## an α-In2Se3-type monolayer of Ga2Se3, uniform polarization reversal at fixed lattice
r²SCAN+rVV10 results
remark: not checked against measurements
switching barrier: 42.11 meV per 5-atom cell

## gas-phase dissociative ionization e⁻ + Nb(O)Me3 → NbMe3⁺ + O + 2 e⁻
CCSD(T)//ωB97X-D3(BJ) results
remark: not checked against measurements; some of this molecule's thresholds have a large triples correction
thermochemical threshold energy at 0 K: 14.69 eV